Computed values

Crystal & Symmetry & System & Functional & Remark & Result \\
\hline
monoclinic HfO2 & P21/c & Ni on Hf's site, net spin 1 μB at charge -1 and 2 μB at charge -2 & HISS & the spin is unsure; such values missed their lab check & relaxation energy (charge -1, from the geometry of charge -2) 1.15 eV; Huang Rhys factor (charge -1, from the geometry of charge -2) 23; effective phonon energy (charge -1, along the -1/-2 configuration coordinate) 43 meV; relaxation energy (charge -2, from the geometry of charge -1) 1.43 eV; Huang Rhys factor (charge -2, from the geometry of charge -1) 33; effective phonon energy (charge -2, along the -1/-2 configuration coordinate) 38 meV \\
diamond cubic Si & - & Sb_Si-Cᵢ, charge +1, atom: Sb with 4 Si at 2.57 to 2.69 Å, part of the defect & r²SCAN ΔSCF & such values missed their lab check, which had only other elements; one k-point can split like atoms by about 0.3 eV & core-level Sb 3d binding-energy shift (relative to Sb on Si's site at charge +1) -0.08 eV; initial-state part of the Sb 3d shift (relative to Sb on Si's site at charge +1) -0.03 eV; final-state (screening) part of the Sb 3d shift (relative to Sb on Si's site at charge +1) -0.05 eV \\
amorphous In-Ga-Zn oxide (In:Ga:Zn = 3:1:1) & - & Zn atom (neighbours O at 1.89, 1.91 and 1.97 Å; nearest metal In at 2.92 Å; 2.59 Å from the defect) at an O vacancy (charge +2; the missing O was bonded to 1 In and 3 Zn; nearest metals Zn at 2.2 Å, Zn at 2.6 Å, In at 2.7 Å, Zn at 2.7 Å and Zn at 3.3 Å) & HSE06 on r²SCAN geometries & such values missed their lab check; a learned potential made the glass & quadrupole coupling C_Q of ⁶⁷Zn 47.8 MHz; field-gradient asymmetry η 0.55 \\
amorphous In-Ga oxide (In:Ga = 1:2) & - & O atom (bonded to 1 In and 2 Ga; to 2 In and 1 Ga without the defect; 2.50 Å from the defect) at an O vacancy holding two H (charge 0; as two H on metals; the missing O was bonded to 1 In and 2 Ga; nearest metals Ga at 1.9 Å, In at 2.4 Å, In at 3.1 Å, Ga at 3.3 Å and Ga at 3.4 Å) & HSE06 on r²SCAN geometries & such values missed their lab check; a learned potential made the glass; includes a lasting rearrangement of the glass & quadrupole coupling C_Q of ¹⁷O 3.90 MHz \\
monoclinic InGaZnO₄ & P2/m & V_Ga-V_O, with an ordered cation distribution, O site with local environment 2 Ga + 2 Zn, mean neighbour distance 1.99 Å, net spin moment 1 μB when the charge is +2 and 2 μB when it is +1, in a metastable geometry when it is +2 & HSE06 + one-dimensional multiphonon theory & may be a broken-symmetry spin state; one charge is never the lowest (negative U); other routes probably dominate; such values missed their lab check badly, and real capture can be far faster & direct multiphonon capture cross-section at 300 K (electron capture at charge +2) 5e-24 cm²; direct multiphonon capture cross-section at 450 K (electron capture at charge +2) 7.7e-23 cm²; direct multiphonon capture coefficient at 300 K (electron capture at charge +2) 1.2e-16 cm³/s; activation energy of the capture cross-section near 300 K (electron capture at charge +2) 0.15 eV; direct multiphonon capture cross-section at 300 K (hole capture at charge +1) 5e-22 cm²; direct multiphonon capture cross-section at 150 K (hole capture at charge +1) 7.3e-24 cm² \\
amorphous SiO₂ surface with an OH density of 4.1 nm⁻² & - & reaction O-[C3H9Si]* + RuCp2 → O-Ru(C5H5)* + [C3H9Si]C5H5 (RuCp2 = bis(cyclopentadienyl)ruthenium) at a full inhibitor layer of (dimethylamino)trimethylsilane (bound by SiMe3(NMe2) + H* → SiC3H9* + C2H7N; 2.8 per nm²), less one molecule per cell,, surface cell area 1.45 nm² & r²SCAN+rVV10 & an unconfirmed saddle; one patch of a glass that a learned potential made; the slab has a lower form & reacting Si-C distance at the transition state 2.16 Å; reacting Ru-O distance at the transition state 2.56 Å; reacting Si-O distance at the transition state 2.12 Å; reacting Ru-C distance at the transition state (shortest of 5) 2.16 Å; reacting Ru-C distance at the transition state (longest of 5) 2.55 Å \\
dissociative electron ionisation of an isolated SnF₂Br molecule into SnFBr⁺, atomic fluorine and 2 outgoing electrons & - & - & CCSD(T)//ωB97X-D3(BJ) & not checked against measurements & thermochemical threshold energy at 0 K 12.98 eV \\
pristine W(110) & - & reaction Mo(NtBu)2(NMe2)2 → Mo(NtBu)(NMe2)2* + NtBu* (Mo(NtBu)2(NMe2)2 = bis(tert-butylimido)bis(dimethylamido)molybdenum) at a full inhibitor layer of acetylacetone (enol) (bound by Hacac → C5H7O2* + ½ H2; 2.7 per nm²), less one molecule per cell,, surface cell area 1.48 nm² & r²SCAN+rVV10 & the inhibitors move aside, over an unknown barrier & reacting Mo-N distance at the transition state 2.33 Å; reacting Mo-W distance at the transition state 3.21 Å; reacting N-W distance at the transition state 2.19 Å \\
gaseous InH2I & - & name: dihydridoiodoindium & ωB97M-V//ωB97X-D3(BJ) & not checked against measurements & vertical ionization energy 9.35 eV; adiabatic ionization energy 8.91 eV; adiabatic electron affinity 1.20 eV \\
wurtzite AlN & - & B_Al, μ_tot(q = +1) = 1 μB, μ_tot(q = 0) = 0 μB & HISS & such values missed their lab check & effective phonon energy (charge +1, along the +1/0 configuration coordinate) 51 meV; relaxation energy (charge 0, from the geometry of charge +1) 1.49 eV; Huang Rhys factor (charge 0, from the geometry of charge +1) 21; effective phonon energy (charge 0, along the +1/0 configuration coordinate) 68 meV; emission width at 0 K (electron capture at charge +1) 0.48 eV \\
Ga₂O₃ in the amorphous state & - & O atom (bonded to 3 Ga; 2.48 Å from the defect) at an O vacancy (charge +2; the missing O was bonded to 2 Ga; nearest metals Ga at 2.4 Å, Ga at 2.7 Å, Ga at 3.0 Å, Ga at 3.3 Å and Ga at 3.5 Å) & r2SCAN meta-GGA & not checked against measurements; a learned potential made the glass; without the cell's charged background, about 0.2 eV higher per unit of positive charge; with the core hole its sign may differ & initial-state O 1s binding-energy shift (relative to its element's mean in the defect-free film) 0.77 eV; initial-state O 1s binding-energy shift (relative to the same atom without the defect) 0.73 eV \\
3C polytype of SiC (F-43m) with indium substituting for 6.25% of the carbon at a dopant density of 3.0×10²¹ cm⁻³ & - & periodic charge-neutral doping, pristine r2SCAN lattice constants, SOC not included & r2SCAN meta-GGA & not checked against measurements; one dopant per cell can't show mixed charge states & number of free carriers per dopant in the host's bands 0.00 \\